Simulation summary

cristobalite-like GeSe2 in I-42d, Rh on Ge's site
functional: DFT-HSE06
upper limit of the stable charge-state range: 1 e
minimum stable charge q_min: -3 e

Al4Sb3As in P-43m, C on Al's site, an ordered alloy
functional: DFT-HSE06
remark: this method missed its lab check
upper limit of the stable charge-state range: 1 e
minimum stable charge q_min: -1 e